Computed values

compound; symmetry; system; functional; remark; strain normal to the (001) plane [%]
rutile GeO2; P42/mnm; -0.5% isotropic strain within the (001) plane; PBEsol; -; 0.323
BaMg2Pb2; P4/nmm; -0.75% isotropic strain within the (001) plane; PBEsol; -; 0.561
AlZrCN; P4/mmm; -0.75% biaxial strain in the (001) plane; PBEsol; -; 0.548
RuFe2Pd; P4/mmm; -0.8% isotropic strain within the (001) plane; PBE; doubtful; 1.158
Zn2SSe; P-4m2; +2.25% biaxial strain in the (001) plane; r²SCAN; -; -2.702
Pb2MgMoO6; I4/m; -1% isotropic strain within the (001) plane; PBE; -; 1.071
MnFeNi; I4mm; +0.75% isotropic strain within the (001) plane; PBEsol; -; -3.048
InGaPAs; P-4m2; -0.75% biaxial strain in the (001) plane; PBEsol; -; 0.742